Simulation summary

LaIr (10-10) (#194), 7.7 Å film | TM | electronic density of states near the Fermi level (within about 0.2 eV) 0.472 states/eV per atom
U2PtC2 (#139) | LDA | electronic density of states near the Fermi level (within about 0.2 eV) 1.835 states/eV per atom | electron spin polarization in an energy window around EF 58.98 % | max. atomic spin moment ms 0.789 μ_B
Mg4Pd5Au (#123) | r²SCAN+SOC | electronic density of states near the Fermi level (within about 0.2 eV) 0.276 states/eV per atom
Pt2PdIn4 (10-11) (#166), 3.6 Å film | HSE06 (remark: doubtful: the k-mesh, or the interpolation on it, may be too coarse) | electronic density of states near the Fermi level (within about 0.2 eV) 0.377 states/eV per atom
V4W5 (C2/m), (010) surface, 4.3 Å film | HSE06 | electronic density of states near the Fermi level (within about 0.2 eV) 0.959 states/eV per atom
YSc2Pd4Zn (11-20) (#166), 4.6 Å film | HSE06 | electronic density of states near the Fermi level (within about 0.2 eV) 0.525 states/eV per atom
La3PSe2 (C2/m), (010) surface, 6.4 Å film | HSE06 | electronic density of states near the Fermi level (within about 0.2 eV) 0.306 states/eV per atom
Mg6Pd2Cu (11-20) (#164), 4.6 Å film | optB88-vdW | electronic density of states near the Fermi level (within about 0.2 eV) 0.513 states/eV per atom